## W (tungsten) (Im3̄m, cubic), Co solute substituting for W at the screw dislocation with Burgers vector 1/2⟨111⟩, 1/2⟨111⟩ dislocation, line along ⟨111⟩, one defect every 8.2 Å along the dislocation
r2SCAN on PBEsol geometries results
remark: this method missed its lab check; relaxed with another moment than this method's
segregation energy to the dislocation, sign chosen so that positive means attraction: 0.50 eV

## bare CoSi₂(111) slab whose topmost trilayer is Si–Co–Si, surface Si atom (bonded to 3 Co and Si, and to Mo of the adsorbate; level with the adsorbate-free surface's top heavy atom; one of 2 alike) beside reacted Mo(CO)6 (split into C5MoO5 (on Co and Si) and CO (on Co)), adsorbed at an areal density of 0.91/nm²
r2SCAN ΔSCF on r2SCAN+rVV10 geometries results
remark: its lab check passed, but had no case like this; other products may be lower
Si 2p3/2 XPS peak position on a Fermi-referenced binding-energy scale calibrated with one measured line: 98.84 eV
Si 2p3/2 binding energy shift relative to the substrate peak: -0.55 eV
initial-state contribution to the substrate-referenced silicon 2p3/2 binding-energy shift: -0.27 eV
final-state relaxation term in BE(Si 2p3/2) − BE(substrate Si 2p3/2): -0.28 eV

## two-atom system of uncharged Fe and Sb in free space, Φ = V/V_C, with V_C the bare-nucleus Coulomb repulsion, lowest electronic state found
scalar-relativistic r2SCAN results
remark: not checked against measurements
screening function φ(2.2 Å): -0.000193

## the aqueous cleavage of the Si-H bond of Si(GeH3)2F-H (a cluster model of SiGe) by water, 3 further explicit waters, in pure water, associative path
r2SCAN-D4/SMD//B3LYP-D4 results
remark: this method missed its lab check
Gibbs energy change ΔG for forming the prereaction complex from the separated reactants at 25 °C: 18.4 kJ mol⁻¹
G(adduct intermediate) − G(separated reactants) at 25 °C: 59.2 kJ mol⁻¹
Gibbs free energy of TS2 (Si–H bond cleavage with H transfer) relative to the separated reactants at 25 °C: 56.1 kJ mol⁻¹
ΔG of the product complex vs. separated reactants (25 °C): -70.0 kJ mol⁻¹

## Ni-for-Si substitution at the (111) twin interface in MnP-type NiSi, 1 antisite/1.14 nm²
r2SCAN results
remark: not checked against measurements; a lower, rearranged form isn't counted; the cut leaves faces that lie above the crystal's plain ones
ΔW_sep per antisite atom (Rice-Wang, negative for embrittlement), antisite atom at its as-cleaved position: 0.46 eV
change in the work of separation per area (antisite atom left where the cleavage finds it): 0.06 J/m²
free-surface segregation energy from a substitutional site in bulk NiSi (negative if bound) (antisite atom left where the cleavage finds it): -0.49 eV

## CuAu-I ordered In₀.₅Ga₀.₅As, Hᵢ, ordered phase of the alloy, lowest-energy point on the hopping path
HSE06 results
remark: a rival form or path lies close; not checked against measurements
min eig(P_ij), elastic dipole tensor, q = +1, E_F − E_VBM = 0 (positive for expansion): 3.2 eV
P_2 (principal elastic dipole components ordered P_1 ≤ P_2 ≤ P_3, positive = expansive), q = +1, E_F = E_VBM: 5.1 eV
largest principal value of the elastic dipole tensor in charge state +1 with the Fermi level at the VBM (positive for lattice expansion): 9.6 eV

## atomic F adsorbed on α-quartz SiO2(10-10) with 7.6 vicinal silanols per nm², areal density of adsorbates: 0.76 nm⁻²
r2SCAN+rVV10 results
net Bader charge of the adsorbate: -0.86 e
adsorption-induced vacuum level shift: 0.11 eV
absolute Hirshfeld spin moment of the adsorbate: 0.03 μ_B

## bixbyite indium oxide (Ia3̄, cubic), Ca_{In}, charge -1, on the In site with 6 O at 2.18 Å, atom: In with 6 O at 2.14 to 2.26 Å, 3.4 Å from the defect
r2SCAN results
net Bader charge on In in the ground state: 1.92 e
defect-induced change in the Bader charge on indium: -0.01 e

## Si dangling bond (backed by two Si and one O) with P in place of the Si near the interface of HfO2 on Si(001), at a depth of 0.6 Å in Si, measured from interface 2 between its lower (001) face and HfO₂
HSE06 results
remark: one site in one model; one charge is only metastable; this method missed its lab check
+1/0 CTL with respect to the VBM of Si: -0.43 eV

## Si (silicon), Al_{Si}–Al_{Si} center, minimum-energy configuration at every charge state
DD-r2SCAN results
Ω_rel for q = -1 with E_F at the valence-band maximum: 11.2 Å³
relaxation volume (charge state -1, electron reservoir at the CBM): 13.9 Å³
strain derivative of the defect formation energy, dE_f/dε, for biaxial tension in the (001) plane, q = -1, E_F at the VBM: -87 meV/%
rate of change of the formation energy with uniaxial-stress tensile strain along [110], q = -1, Fermi energy at the valence band edge, lowest value over orientations: -67 meV/%
maximum strain derivative of the defect formation energy over orientations, uniaxial tension along [110], charge state -1, Fermi level at the VBM: -15 meV/%

## InGaZnO₄ in a low-density amorphous state at 4.75 g/cm³, In atom (with a share of the trapped electrons; neighbours O at 2.14, 2.19, 2.19 and 2.36 Å; nearest metal Ga at 2.74 Å; 3.66 Å from the defect) at interstitial H (charge -1; as a hydroxyl; nearest metals In at 2.7 Å, In at 2.8 Å, In at 2.8 Å, Ga at 2.8 Å and Ga at 2.9 Å)
r2SCAN results
remark: not checked against measurements; a learned potential made the glass; it may ionize in a larger cell; metals trap two of the electrons, and in HSE06 such forms are almost never as stable as charge +1; includes a lasting rearrangement of the glass; without the cell's charged background, about 0.2 eV higher per unit of positive charge; with the core hole its sign may differ
initial-state contribution to the In 1s binding energy shift from the average over In atoms in the defect-free film: 0.14 eV
ΔE_B(In 1s, initial state) with respect to the same site in the defect-free cell: -0.22 eV

## Al(CH3CH(CH2)CH3)2Cl adsorbed on Al-terminated θ-CuAl2(001)
detailed balance with unit sticking on optB88-vdW//rev-vdW-DF2 results
remark: the same calculation in rev-vdW-DF2 missed its lab check on binding energies
log10(k_des/s⁻¹) at 200 °C: 0.2
log10(k_des/s⁻¹) at 300 °C: 3.4
log10(k_des/s⁻¹) at 400 °C: 5.5

## amorphous indium-gallium oxide (2:1 In:Ga), O vacancy (charge +1; the missing O was bonded to 4 In; nearest metals In at 2.1 Å, In at 2.1 Å, In at 2.4 Å, In at 2.4 Å and Ga at 3.8 Å)
HSE06 on r2SCAN geometries results
remark: not checked against measurements; a learned potential made the glass; it may ionize in a larger cell
overall ESR hyperfine broadening from In, Ga and H nuclei (standard deviation σ): 217.5 mT
standard deviation σ of the entire In, Ga and H hyperfine pattern in ESR after removing the nucleus with the largest contribution: 107.5 mT
participation ratio P of the spin distribution (~180-atom cell, whole cell = 1): 0.061

## a-InGaZnO (In:Ga:Zn = 1:3:6), Zn atom (bonded to 4 O at 1.91 to 1.98 Å), quenched, defect-free, sample ID 1
HSE06 on r2SCAN geometries results
remark: such values missed their lab check; a learned potential made the glass
⁶⁷Zn quadrupolar coupling constant C_Q: -15.5 MHz

## Pd₃TlH (Pm3̄m, cubic), r2SCAN-relaxed structure
HSE06 + Boltzmann transport with a constant relaxation time results
remark: the same calculation in r2SCAN missed its lab check on Hall coefficients for a constant mean free path; the mean Hall coefficient's sign depends on the scattering that is assumed
initial slope dρ_H/dB of the ordinary Hall resistivity at 295 K (negative if electron-like): -7.20 ×10⁻¹⁰ m³/C

## Co at the (112̄4)[11̄00] symmetric tilt grain boundary of hcp Ru, most favorable interstitial site, 1 solute per 0.65 nm² of boundary
r2SCAN results
remark: this method missed its lab check
energy change on moving the solute from a substitutional site in bulk Ru to the segregation site: -0.11 eV

## Cu (111), bare, (cyclopentadienyl)tris(dimethylamido)hafnium adsorbed on a full inhibitor layer of CF3COOH (bound by CF3COOH → C2O2F3* + ½ H2; 6.1 per nm²), 1.48 nm² supercell
rev-vdW-DF2//r2SCAN+rVV10 results
remark: not checked against measurements; the adsorbed precursor is ionized, so this holds only at about one per cell
ΔE_ads for the molecularly adsorbed state (negative = stable): -0.99 eV

## polar o-phase (Pca21) HfO₂ (011) film with 8 layers of metal ions and vacuum on both sides, polar axis ∥ c, double-sided H₂O adsorption at 4 per 37 Å² per face
r2SCAN+rVV10 results
remark: not checked against measurements
mean bond length in cation plane 1 from the P+ surface: 2.117 angstrom
mean bond length in cation plane 2 from the P+ surface: 2.129 angstrom
mean bond length in cation plane 3 from the P+ surface: 2.120 angstrom
mean bond length in cation plane 4 from the P+ surface: 2.118 angstrom
mean bond length in cation plane 5 from the P+ surface: 2.116 angstrom
mean bond length in cation plane 6 from the P+ surface: 2.122 angstrom

## Si-doped tetragonal Hf₀.₅Zr₀.₅O₂ (P42/nmc) with 6.25% of the cation sites substituted, polar-phase (001) in-plane lattice, ε_∥ = -3%, this phase in its lowest-energy epitaxial orientation, single quasirandom Hf₁₅Zr₁₅Si₂O₆₄ supercell
PBEsol results
remark: the same calculation in r2SCAN+rVV10 missed its lab check; the tetragonal cell is distorted, and is tetragonal only on average
orientationally averaged static dielectric constant, clamped cell: 26.7
static ε_zz at fixed strain (z along both the film normal and the fourfold axis): 20.3
lowest principal low-frequency permittivity at constant strain, electronic plus ionic: 20.1
intermediate principal static dielectric constant at constant strain: 28.4
largest principal static dielectric constant at fixed strain: 31.6

## the gas-phase dissociative ionization e⁻ + BCl3(py) → BCl2(py) + Cl⁺ + 2 e⁻, py: pyridine
PBE0-D3(BJ)//ωB97X-D3(BJ) results
remark: not checked against measurements
thermochemical onset at 0 K: 16.56 eV

## a-InGaZnO (In:Ga:Zn = 5:1:3), Zn atom (bonded to 4 O at 1.94 to 2.24 Å), quenched, defect-free, sample ID 4
LAK on r2SCAN geometries results
remark: such values missed their lab check; a learned potential made the glass
⁶⁷Zn quadrupolar coupling constant C_Q: 25.7 MHz

## hcp cobalt, Cu_{Co}
PBEsol results
remark: the same calculation in RPBE missed its lab check
lowest eigenvalue of the elastic dipole tensor (positive for lattice expansion): 1.3 eV
intermediate principal elastic dipole component (sign convention: positive = expansive): 1.3 eV
largest eigenvalue of the defect force-dipole tensor (positive when the defect expands the lattice): 1.4 eV

## amorphous In-Ga-Zn oxide (In:Ga:Zn = 10:1:1), In atom (neighbours O at 2.09, 2.11, 2.19 and 2.24 Å; H at 1.85 Å; nearest metal In at 3.25 Å; 1.85 Å from the defect) at an O vacancy holding one H (charge +1; as H on metal; the missing O was bonded to 4 In; nearest metals In at 2.2 Å, In at 2.2 Å, In at 2.5 Å, In at 3.1 Å and Zn at 3.4 Å)
HSE06 on r2SCAN geometries results
remark: such values missed their lab check, which had only other elements; a learned potential made the glass
indium-115 quadrupolar coupling C_Q: -181 MHz
asymmetry parameter of the nuclear quadrupole interaction: 0.18

## gas-phase reaction InCl3(NH2Me) → InCl3 + MeNH2
ωB97M(2)//PBE0-D3(BJ) results
remark: this method missed its lab check
bond dissociation energy at 298 K (as an enthalpy): 138.4 kJ mol⁻¹